Computed values

compound & space group & system & method & remark & result \\
\hline
monoclinic HfO$_{2}$ & P2$_{1}$/c & Zr-for-Hf substitution, neutral, 1e20 defects/cm³, averaged over directions & r2SCAN + T-matrix and Boltzmann transport & this method missed its lab check; the host's anharmonic force constants fit less well than usual & suppression of the phonon thermal conductivity at 300 K 3.4 %; Δ(1/κ) at 300 K 2.7 m K/kW \\
reaction Rh(CH2CHCHCH2)(Cp)* → Rh(CH2CHCCH2)(Cp)* + H* on Rh(211) & - & - & optB88-vdW//rev-vdW-DF2 & the same calculation in rev-vdW-DF2 missed its lab check & activation energy from the adsorbed reactant 1.13 eV; transition-state energy referenced to the vapor-phase reactant -2.66 eV \\